{"compound": "CsS2Y", "space_group": "R-3m, no. 166", "method": "vdW-DF2", "volume [Å³ per atom]": 31}